crystal	symmetry	case	functional	result
BaMnAu2	P4/mmm	-1% biaxial strain in the (110) plane	SevenNet-0 (machine-learned potential)	energy relative to the unstrained structure 0.922 meV/atom; mean in-plane stress (negative in compression) -0.618 GPa
tetragonal Ga₃NSb₂	I-4m2	-	LDA	theoretical E_g 0.00 eV
rhombohedral NiSnAs₂	R3m	-2% [11-20] uniaxial strain	PBE	V/N 23.4 Å³/atom
monoclinic ordered Ge₀.₂₅Si₀.₇₅O₂	C2/m	+0.5% equibiaxial strain in (100)	SevenNet-0+D3(BJ) (machine-learned potential)	energy relative to the unstrained structure 0.662 meV/atom; mean in-plane stress (negative in compression) 2.560 GPa